Computed values

Formula; Space group; System; Functional; Remark; Result
PtAl; P2_13; freestanding nanowire (growth direction [111], diameter 0.75 nm), Al13Pt13 per period, 26 atoms in total; PBEsol on rescaled r2SCAN geometries; "this method missed its lab check on elements' work functions; partly reconstructed from the ideal cut"; Φ 4.51 eV
adlayer of cod on Al-terminated θ-CuAl2(001); -; 1.46 nm² cell, cod: 1,5-cyclooctadiene; rev-vdW-DF2; -; "work function for an areal density of 0.7 adsorbates per nm² 4.06 eV; average Bader charge per adsorbate at a coverage of 0.7 nm⁻² -1.34 e; work function for an areal density of 2.7 adsorbates per nm² 4.12 eV"
AlF/NiAl(110), Al/Ni-terminated surface; -; slab area 0.94 × 10⁻¹⁴ cm² per cell; rev-vdW-DF2; -; "work function for an areal density of 1.1 adsorbates per nm² 5.30 eV; average Bader charge per adsorbate at a coverage of 1.1 nm⁻² 0.69 e; work function for an areal density of 8.5 adsorbates per nm² 4.44 eV; average Bader charge per adsorbate at a coverage of 8.5 nm⁻² 0.41 e; work function for an areal density of 9.6 adsorbates per nm² 4.44 eV; average Bader charge per adsorbate at a coverage of 9.6 nm⁻² 0.52 e"
TaAs; I41md; free-standing 1.12 nm thick (112) film, 10 atomic layers, unlike faces with the top one Ta-terminated; PBEsol on rescaled r2SCAN geometries; this method missed its lab check on elements' work functions; mean work function φ (upper and lower surfaces) 4.23 eV
an adlayer of atomic F on Co/Si-terminated CoSi2(110); -; 1.21 nm² cell; rev-vdW-DF2; "the surface itself rearranges; lies above a mixture of thinner and denser layers in rev-vdW-DF2"; "work function for an areal density of 7.4 adsorbates per nm² 6.22 eV; average Bader charge per adsorbate at a coverage of 7.4 nm⁻² -0.84 e"
Al3Sc (scandium trialuminide); Pm-3m; freestanding nanowire (growth direction [100], diameter 1.73 nm), Al42Sc14 per period, 56 atoms in total; RPBE on rescaled r2SCAN geometries; this method missed its lab check on elements' work functions; Φ 3.66 eV
TaP (tantalum phosphide); I4_1md; unsupported 1.16-nm-thick nanosheet with (100) faces, made, 7 ML thick; RPBE on rescaled r2SCAN geometries; this method missed its lab check on elements' work functions; Φ 4.60 eV
clean Al(110) surface after uptake of 17.8 H atoms/nm²; -; periodic surface cell, 0.90 nm² in area; r2SCAN+rVV10; "a rebuilt layer, which a real surface needn't reach; this method missed its lab check on level shifts"; "surface work function 4.02 eV; change in surface work function compared with the surface before modification -0.16 eV"
RhSi (rhodium silicide); Pnma; freestanding nanowire (growth direction [010], diameter 0.47 nm), Rh2Si2 per period, 4 atoms in total; r2SCAN; this method missed its lab check on elements' work functions; Φ 3.60 eV
TiN; Fm-3m; free-standing 0.94 nm diameter [111] nanowire, 54 atoms per repeat, as Ti27N27; RPBE on rescaled r2SCAN geometries; this method missed its lab check on elements' work functions; Φ 3.22 eV
coherent epitaxial Pt film on Rh(111); -; 1 ML; r2SCAN+rVV10; the slab's magnetism may be an artefact; "surface work function 5.63 eV; nearest-neighbour distance between first-layer atoms and substrate Rh atoms 2.77 Å; average Bader charge of the first-layer atoms -0.13 e; size of the outermost atomic layer's Hirshfeld spin moment, per atom 0.02 Bohr magnetons; d-band center (εd) of the topmost layer relative to EF -2.73 eV"
pseudomorphic W on Ta(110); -; 2 monolayers; r2SCAN+rVV10; -; "surface work function 4.78 eV; nearest-neighbour distance between first-layer atoms and substrate Ta atoms 2.79 Å; average Bader charge of the first-layer atoms -0.18 e; size of the outermost atomic layer's Hirshfeld spin moment, per atom 0.00 Bohr magnetons; d-band center (εd) of the topmost layer relative to EF 0.23 eV"
adlayer of NiCp on Ni(111); -; slab area 1.32 × 10⁻¹⁴ cm² per cell; rev-vdW-DF2; -; "work function for an areal density of 0.8 adsorbates per nm² 4.76 eV; average Bader charge per adsorbate at a coverage of 0.8 nm⁻² 0.19 e; work function for an areal density of 1.5 adsorbates per nm² 4.18 eV; average Bader charge per adsorbate at a coverage of 1.5 nm⁻² -0.12 e; work function for an areal density of 3.0 adsorbates per nm² 4.01 eV; average Bader charge per adsorbate at a coverage of 3.0 nm⁻² -0.15 e"
free-standing defect-free graphene with one Pt adatom, at 4% biaxial tensile strain; -; adsorption configuration, supercell of 72 atoms excluding the adatom; r2SCAN+rVV10; -; work function Φ from the vacuum level on the atom's side 4.40 eV
an adlayer of atomic Ni on Ni/Si-terminated NiSi(111); -; 1.16 nm² cell; rev-vdW-DF2; "the surface itself rearranges; at best metastable in rev-vdW-DF2; lies above a mixture of thinner and denser layers in rev-vdW-DF2; may be far too high, as forms that rebuild the surface were set aside"; "work function for an areal density of 15.5 adsorbates per nm² 5.03 eV; average Bader charge per adsorbate at a coverage of 15.5 nm⁻² -0.28 e"
an adlayer of NH on Si-terminated C54-TiSi2(111); -; 1.36 nm² cell; rev-vdW-DF2; lies above a mixture of thinner and denser layers in rev-vdW-DF2; "work function for an areal density of 6.6 adsorbates per nm² 3.31 eV; average Bader charge per adsorbate at a coverage of 6.6 nm⁻² -1.47 e"
coherent epitaxial V film on Pd(100); -; 3-ML overlayer; r2SCAN+rVV10; the slab's magnetism may be an artefact; "surface work function 3.70 eV; nearest-neighbour distance between first-layer atoms and substrate Pd atoms 2.61 Å; average Bader charge of the first-layer atoms 0.46 e; size of the outermost atomic layer's Hirshfeld spin moment, per atom 1.56 Bohr magnetons; d-band center (εd) of the topmost layer relative to EF 0.74 eV"
an adlayer of N(CH3)2 on Ru/Si-terminated CsCl-type RuSi(110); -; 0.97 nm² cell; rev-vdW-DF2; "the surface itself rearranges; a forced packing, past saturation"; "work function for an areal density of 7.2 adsorbates per nm² 3.33 eV; average Bader charge per adsorbate at a coverage of 7.2 nm⁻² -0.71 e"
Rh (rhodium metal); Fm-3m; freestanding nanowire (growth direction [111], diameter 1.06 nm), 42 atoms per unit cell; RPBE on rescaled r2SCAN geometries; this method missed its lab check on elements' work functions; Φ 4.43 eV
bare Mo(110); -; full inhibitor layer of imidazole (bound by imidazole → C3H3N2* + ½ H2), 1.54 nm² cell, 5.9 molecules per nm²; r2SCAN+rVV10; -; work function (WF) 1.49 eV
coherent epitaxial V film on Ir(110); -; 1 ML; r2SCAN+rVV10; -; "surface work function 3.69 eV; nearest-neighbour distance between first-layer atoms and substrate Ir atoms 2.51 Å; average Bader charge of the first-layer atoms 1.01 e; size of the outermost atomic layer's Hirshfeld spin moment, per atom 1.61 Bohr magnetons; d-band center (εd) of the topmost layer relative to EF 0.31 eV"
Nb (niobium); Im-3m; unsupported 1.41-nm-thick nanosheet with (110) faces, made, 6 ML thick; PBEsol on rescaled r2SCAN geometries; this method missed its lab check on elements' work functions; Φ 4.62 eV
pseudomorphic Zn on Ir(100); -; 2 monolayers; r2SCAN+rVV10; -; "surface work function 4.49 eV; nearest-neighbour distance between first-layer atoms and substrate Ir atoms 2.65 Å; average Bader charge of the first-layer atoms 0.32 e; size of the outermost atomic layer's Hirshfeld spin moment, per atom 0.00 Bohr magnetons"
coherent epitaxial Co film on Al(100); -; 2-ML overlayer; r2SCAN+rVV10; -; "surface work function 4.04 eV; nearest-neighbour distance between first-layer atoms and substrate Al atoms 2.53 Å; size of the outermost atomic layer's Hirshfeld spin moment, per atom 2.08 Bohr magnetons; d-band center (εd) of the topmost layer relative to EF -1.89 eV"
clean Cu(110) surface after uptake of 8.4 O atoms/nm²; -; periodic surface cell, 0.72 nm² in area; rev-vdW-DF2//r2SCAN+rVV10; "a rebuilt layer, which a real surface needn't reach; r2SCAN+rVV10 missed its lab check on level shifts"; "surface work function 5.01 eV; change in surface work function compared with the surface before modification 0.29 eV"
CH adsorbed on Pt(111); -; slab area 1.29 × 10⁻¹⁴ cm² per cell; rev-vdW-DF2; the surface itself rearranges; "work function for an areal density of 9.3 adsorbates per nm² 3.99 eV; average Bader charge per adsorbate at a coverage of 9.3 nm⁻² -0.19 e; work function for an areal density of 11.7 adsorbates per nm² 3.82 eV; average Bader charge per adsorbate at a coverage of 11.7 nm⁻² -0.20 e; work function for an areal density of 12.4 adsorbates per nm² 3.58 eV; average Bader charge per adsorbate at a coverage of 12.4 nm⁻² -0.20 e"
an adlayer of atomic Pt on Si-terminated PtSi(011) (axes b < a < c); -; 1.58 nm² cell; rev-vdW-DF2; -; "work function for an areal density of 0.6 adsorbates per nm² 5.04 eV; average Bader charge per adsorbate at a coverage of 0.6 nm⁻² -0.84 e"
CoSi; P213; free-standing 0.98 nm diameter [111] nanowire, 54 atoms per repeat, as Co27Si27; PBEsol on rescaled r2SCAN geometries; "this method missed its lab check on elements' work functions; partly reconstructed from the ideal cut"; Φ 4.74 eV
NiSi2 (nickel disilicide); Fm-3m; unsupported 1.55-nm-thick nanosheet with (111) faces, made, 15-atomic-layer slab, Si-terminated on both sides, unrelaxed spacing of 0.78 Å to the subsurface Ni layer; PBEsol on rescaled r2SCAN geometries; this method missed its lab check on elements' work functions; Φ 4.63 eV
pseudomorphic Nb on clean Ta-terminated θ-TaN(0001); -; 2-ML overlayer; r2SCAN+rVV10; the slab's magnetism may be an artefact; "surface work function 4.71 eV; nearest-neighbour distance between first-layer atoms and substrate Ta atoms 2.84 Å; average Bader charge of the first-layer atoms 0.16 e; size of the outermost atomic layer's Hirshfeld spin moment, per atom 0.00 Bohr magnetons; d-band center (εd) of the topmost layer relative to EF 0.89 eV"
SiCl adsorbed on Ni-terminated δ-Ni2Si(100) (axes b < a < c); -; slab area 1.05 × 10⁻¹⁴ cm² per cell; rev-vdW-DF2; at best metastable in rev-vdW-DF2; "work function for an areal density of 11.5 adsorbates per nm² 5.41 eV; average Bader charge per adsorbate at a coverage of 11.5 nm⁻² 0.24 e"
CHC-covered Si-terminated NbSi2(10-12); -; slab area 1.53 × 10⁻¹⁴ cm² per cell; rev-vdW-DF2; -; "work function for an areal density of 3.9 adsorbates per nm² 4.55 eV; average Bader charge per adsorbate at a coverage of 3.9 nm⁻² -2.16 e"